At the ωB97M-V without VV10//ωB97X-D3(BJ) level, gaseous InH2Et (name: ethyldihydridoindium) shows a dipole moment of 0.78 D.
At the ωB97M-V without VV10//ωB97X-D3(BJ) level, gaseous SiMe(NEt2) (name: (diethylamido)(methyl)silicon) shows a dipole moment of 2.09 D.
According to ωB97M-V without VV10//ωB97X-D3(BJ), gaseous Al(CF3)Cl2 (name: dichloro(trifluoromethyl)aluminium) has a dipole moment of 1.33 D.
According to scalar-relativistic r²SCAN, an isolated neutral Br–Cs atom pair (lowest electronic state found, positive if the Cs end is positive) has a dipole moment (1.3 Å apart) of 0.77 D, a dipole moment (1.4 Å apart) of 0.85 D, a dipole moment (1.5 Å apart) of 1.32 D, a dipole moment (1.6 Å apart) of 0.82 D, a dipole moment (1.8 Å apart) of 0.95 D and a dipole moment (2 Å apart) of 2.52 D.
According to rev-vdW-DF2, gaseous In(C9H19N2)2Cl (C9H19N2 has SMILES CCC(=NC(C)C)[N-]C(C)C) (from the crystal with space group C2/c, 2 formula units per primitive cell, hypothetical packing copied from the Al analogue) has a dipole moment of 5.48 D, a mean In-Cl bond length of 2.404 Å and a mean In-N bond length of 2.239 Å.
According to scalar-relativistic r²SCAN, an isolated pair of neutral C and P atoms (lowest electronic state found, positive if the P end is positive) has a dipole moment (0.07 Å apart) of 3.80 D, a dipole moment (0.1 Å apart) of 4.28 D, a dipole moment (0.125 Å apart) of 4.31 D, a dipole moment (0.15 Å apart) of 4.39 D, a dipole moment (0.2 Å apart) of -3.02 D and a dipole moment (0.25 Å apart) of -2.61 D.
According to ωB97M-V without VV10//ωB97X-D3(BJ), gaseous HfMe(NMe2)2 (name: bis(dimethylamido)(methyl)hafnium) has a dipole moment of 1.20 D.
At the ωB97M-V without VV10//ωB97X-D3(BJ) level, gaseous MoHCl4 (name: tetrachlorohydridomolybdenum) shows a dipole moment of 0.10 D.